Calculations on Ge3N8Sn3 (Cc) with SevenNet-0 (machine-learned potential) yield a Voigt–Reuss–Hill shear modulus of 52.81 GPa, an E_VRH of 138.2 GPa, a Poisson's ratio (Voigt–Reuss–Hill average) of 0.309, a hardness (Vickers, empirical estimate) of 7.974 GPa, a polycrystalline P-wave velocity of 5.922 km/s and a polycrystalline transverse sound velocity of 3.115 km/s.
With DFT (PBE), we obtain for Pb2TeS (P4/mmm) a Voigt–Reuss–Hill shear modulus of 25.78 GPa, an E_VRH of 64.63 GPa, a stiffness matrix element C11 of 77.60 GPa, a stiffness matrix element C12 of 43.90 GPa and a stiffness matrix element C13 of 9.82 GPa.
Calculations on N3Sc2Y (Cmcm) with MACE-MPA-0 (machine-learned potential) yield a Voigt–Reuss–Hill shear modulus of 143.5 GPa, an E_VRH of 342.7 GPa, a Poisson's ratio (Voigt–Reuss–Hill average) of 0.194, a polycrystalline P-wave velocity of 8.871 km/s, a polycrystalline transverse sound velocity of 5.464 km/s and a Θ_D (elastic) of 769.0 K.
With PET-OMat-S (machine-learned potential), we obtain for L12 MnNi3 a Voigt–Reuss–Hill shear modulus of 90.45 GPa, an E_VRH of 232.0 GPa, a stiffness matrix element C11 of 246.6 GPa, a stiffness matrix element C12 of 143.7 GPa and a stiffness matrix element C44 of 131.9 GPa.
Calculations on NbSb2Ta (Imm2) with DFT (PBEsol) yield a Voigt–Reuss–Hill shear modulus of 63.43 GPa, an E_VRH of 165.8 GPa, a Poisson's ratio (Voigt–Reuss–Hill average) of 0.307, a polycrystalline P-wave velocity of 4.684 km/s, a polycrystalline transverse sound velocity of 2.472 km/s and a Θ_D (elastic) of 299.7 K.
Calculations on AlO6Pb2Ta (P4/mmm) with MACE-MPA-0 (machine-learned potential) yield a Voigt–Reuss–Hill shear modulus of 96.08 GPa, an E_VRH of 242.5 GPa, a stiffness matrix element C11 of 304.3 GPa, a stiffness matrix element C12 of 106.0 GPa, a stiffness matrix element C13 of 115.6 GPa and a stiffness matrix element C33 of 249.5 GPa.
Calculations on TiSiN2O (Cc) with SevenNet-0 (machine-learned potential) yield a Voigt–Reuss–Hill shear modulus of 40.23 GPa, an E_VRH of 107.5 GPa, a Poisson's ratio (Voigt–Reuss–Hill average) of 0.336, a polycrystalline P-wave velocity of 7.702 km/s, a polycrystalline transverse sound velocity of 3.826 km/s and a Θ_D (elastic) of 524.3 K.
Calculations on wurtzite aluminium antimonide with DFT (LDA) yield a Voigt–Reuss–Hill shear modulus of 30.06 GPa, an E_VRH of 76.65 GPa, a stiffness matrix element C11 of 101.0 GPa, a stiffness matrix element C12 of 38.81 GPa and a stiffness matrix element C13 of 28.51 GPa. Measurements on AlSb (F-43m) find a Young's modulus of 83 GPa (polycrystal, 298 K). Measurements on AlSb (zincblende, F-43m) find a shear modulus of 31.1 GPa (isotropic polycrystal average).
With MACE-MPA-0 (machine-learned potential), we obtain for RbLiTi4O8 (F-43m) a Voigt–Reuss–Hill shear modulus of 25.70 GPa, an E_VRH of 72.51 GPa, a stiffness matrix element C11 of 158.1 GPa, a stiffness matrix element C12 of 124.0 GPa and a stiffness matrix element C44 of 33.88 GPa.
Calculations on LaTaO4 (C2/c) with DFT (PBE) yield a Voigt–Reuss–Hill shear modulus of 50.23 GPa, an E_VRH of 131.9 GPa, a Poisson's ratio (Voigt–Reuss–Hill average) of 0.313, a polycrystalline P-wave velocity of 4.952 km/s and a polycrystalline transverse sound velocity of 2.582 km/s.
Calculations on Fe3Ni (Pm-3m) (on the lattice of Fe3Pt) with EAM (force field) yield a Voigt–Reuss–Hill shear modulus of 36.15 GPa, an E_VRH of 97.83 GPa, a stiffness matrix element C11 of 124.8 GPa, a stiffness matrix element C12 of 104.2 GPa, a stiffness matrix element C44 of 77.89 GPa and a Poisson's ratio (Voigt–Reuss–Hill average) of 0.353.
Calculations on Pb3GeSn2 (Imm2) with MACE-MPA-0 (machine-learned potential) yield a Voigt–Reuss–Hill shear modulus of 7.90 GPa, an E_VRH of 21.67 GPa, a Poisson's ratio (Voigt–Reuss–Hill average) of 0.371, a polycrystalline P-wave velocity of 2.341 km/s, a polycrystalline transverse sound velocity of 1.060 km/s and a Θ_D (elastic) of 107.1 K.
Calculations on ReSTe (F-43m) with AM05 yield a Voigt–Reuss–Hill shear modulus of 45.38 GPa, an E_VRH of 113.9 GPa, a stiffness matrix element C11 of 131.3 GPa, a stiffness matrix element C12 of 50.44 GPa, a stiffness matrix element C44 of 49.02 GPa and a Poisson's ratio (Voigt–Reuss–Hill average) of 0.255.
With DFT (PBE), we obtain for Ga2InP2Sb (Imm2) a Voigt–Reuss–Hill shear modulus of 34.35 GPa, an E_VRH of 85.63 GPa, a Poisson's ratio (Voigt–Reuss–Hill average) of 0.246, a hardness (Vickers, empirical estimate) of 5.187 GPa, a polycrystalline P-wave velocity of 4.647 km/s and a polycrystalline transverse sound velocity of 2.696 km/s.
Calculations on As3Ga2In (Imm2) (using the InGa2P3 cell parameters) with PET-OMat-S (machine-learned potential) yield a Voigt–Reuss–Hill shear modulus of 28.84 GPa, an E_VRH of 78.66 GPa, a Poisson's ratio (Voigt–Reuss–Hill average) of 0.364, a polycrystalline P-wave velocity of 4.790 km/s, a polycrystalline transverse sound velocity of 2.217 km/s and a Θ_D (elastic) of 263.0 K.
With PET-MAD-S 1.6+D3(BJ) (machine-learned potential), we obtain for As3In5P2 (Imm2) a Voigt–Reuss–Hill shear modulus of 26.08 GPa, an E_VRH of 68.50 GPa, a Poisson's ratio (Voigt–Reuss–Hill average) of 0.313, a hardness (Vickers, empirical estimate) of 3.939 GPa, a polycrystalline P-wave velocity of 4.248 km/s and a polycrystalline transverse sound velocity of 2.216 km/s.
With GFN1-xTB (tight binding), we obtain for AsGa2P (P3m1) (using the In2PAs cell parameters) a Voigt–Reuss–Hill shear modulus of 26.15 GPa, an E_VRH of 59.69 GPa, a stiffness matrix element C11 of 65.90 GPa, a stiffness matrix element C12 of 12.23 GPa, a stiffness matrix element C13 of 6.73 GPa and a stiffness matrix element C33 of 66.66 GPa.
With SevenNet-l3i5 (machine-learned potential), we obtain for Cd5SSe2Te2 (R3m) a Voigt–Reuss–Hill shear modulus of 13.06 GPa, an E_VRH of 35.30 GPa, a stiffness matrix element C11 of 60.04 GPa, a stiffness matrix element C12 of 30.93 GPa, a stiffness matrix element C13 of 26.59 GPa and a stiffness matrix element C33 of 67.14 GPa.
With PET-OMAD-S+D3(BJ) (machine-learned potential), we obtain for In3Ga5N8 (P3m1) a Voigt–Reuss–Hill shear modulus of 71.96 GPa, an E_VRH of 188.1 GPa, a stiffness matrix element C11 of 261.6 GPa, a stiffness matrix element C12 of 114.4 GPa, a stiffness matrix element C13 of 95.91 GPa and a stiffness matrix element C33 of 329.1 GPa.
Calculations on GeSi7 (P-43m) with DFT (PBE) yield a Voigt–Reuss–Hill shear modulus of 60.98 GPa, an E_VRH of 147.7 GPa, a stiffness matrix element C11 of 147.3 GPa, a stiffness matrix element C12 of 54.25 GPa and a stiffness matrix element C44 of 73.06 GPa.
Calculations on As3PPb2Zn2 (R3m) with PET-MAD-S 1.6 (machine-learned potential) yield a Voigt–Reuss–Hill shear modulus of 29.09 GPa, an E_VRH of 73.99 GPa, a stiffness matrix element C11 of 101.0 GPa, a stiffness matrix element C12 of 35.76 GPa, a stiffness matrix element C13 of 26.76 GPa and a stiffness matrix element C33 of 105.5 GPa.
Calculations on Ge2Ni3PtSi2 (Pm) with PET-OMat-S (machine-learned potential) yield a Voigt–Reuss–Hill shear modulus of 58.16 GPa, an E_VRH of 154.4 GPa, a Poisson's ratio (Voigt–Reuss–Hill average) of 0.327, a polycrystalline P-wave velocity of 5.112 km/s, a polycrystalline transverse sound velocity of 2.592 km/s and a Θ_D (elastic) of 361.2 K.
Calculations on Al3AsP2 (Cm) with GFN1-xTB (tight binding) yield a Voigt–Reuss–Hill shear modulus of 34.66 GPa, an E_VRH of 89.04 GPa, a Poisson's ratio (Voigt–Reuss–Hill average) of 0.284, a hardness (Vickers, empirical estimate) of 5.234 GPa, a polycrystalline P-wave velocity of 6.397 km/s and a polycrystalline transverse sound velocity of 3.511 km/s.
Calculations on CsNa3S2 (C2/m) with DFT (PBEsol) yield a Voigt–Reuss–Hill shear modulus of 7.89 GPa and an E_VRH of 20.60 GPa.
With SevenNet-0 (machine-learned potential), we obtain for Sc2FeBiO6 (R3) a Voigt–Reuss–Hill shear modulus of 54.74 GPa, an E_VRH of 145.8 GPa, a stiffness matrix element C11 of 233.0 GPa, a stiffness matrix element C12 of 125.1 GPa, a stiffness matrix element C13 of 102.2 GPa and a stiffness matrix element C33 of 188.1 GPa.
Calculations on NbTaC2 (R3m) with PET-OMAD-S (machine-learned potential) yield a Voigt–Reuss–Hill shear modulus of 63.22 GPa, an E_VRH of 173.1 GPa, a stiffness matrix element C11 of 315.3 GPa, a stiffness matrix element C12 of 178.6 GPa, a stiffness matrix element C13 of 166.6 GPa and a stiffness matrix element C33 of 321.2 GPa.
With PET-OMat-S (machine-learned potential), we obtain for YCd4SbO4 (P4/mmm) a Voigt–Reuss–Hill shear modulus of 27.63 GPa, an E_VRH of 73.88 GPa, a stiffness matrix element C11 of 117.7 GPa, a stiffness matrix element C12 of 78.96 GPa, a stiffness matrix element C13 of 49.04 GPa and a stiffness matrix element C33 of 100.6 GPa.
With SevenNet-0 (machine-learned potential), we obtain for KBa4Sb3O (I4/mcm) a Voigt–Reuss–Hill shear modulus of 9.25 GPa, an E_VRH of 23.89 GPa, a stiffness matrix element C11 of 30.80 GPa, a stiffness matrix element C12 of 9.26 GPa, a stiffness matrix element C13 of 14.75 GPa and a stiffness matrix element C33 of 34.50 GPa.
With DFT (PBEsol), we obtain for Cs3NbO8 (I-42m) a Voigt–Reuss–Hill shear modulus of 11.83 GPa, an E_VRH of 31.40 GPa, a stiffness matrix element C11 of 65.05 GPa, a stiffness matrix element C12 of 22.80 GPa and a stiffness matrix element C13 of 15.79 GPa.
Calculations on F12HfWZr2 (R-3m) with PET-OMat-S (machine-learned potential) (remark: doubtful: it relaxed to a cell whose proportions differ from the given one's by over 8%) yield a Voigt–Reuss–Hill shear modulus of 20.42 GPa, an E_VRH of 56.17 GPa, a stiffness matrix element C11 of 115.0 GPa, a stiffness matrix element C12 of 49.15 GPa, a stiffness matrix element C13 of 74.71 GPa and a stiffness matrix element C33 of 72.91 GPa.
With PET-OMAD-S (machine-learned potential), we obtain for GeSn4C (P3m1) a Voigt–Reuss–Hill shear modulus of 17.16 GPa, an E_VRH of 46.58 GPa, a stiffness matrix element C11 of 69.70 GPa, a stiffness matrix element C12 of 39.97 GPa, a stiffness matrix element C13 of 42.92 GPa and a stiffness matrix element C33 of 110.0 GPa.
Calculations on Mg2Sb2Yb (P-3m1) with DFT (r2SCAN) (remark: 4f levels left out) yield a Voigt–Reuss–Hill shear modulus of 31.69 GPa, an E_VRH of 77.28 GPa, a stiffness matrix element C11 of 91.36 GPa, a stiffness matrix element C12 of 30.29 GPa and a stiffness matrix element C13 of 23.01 GPa.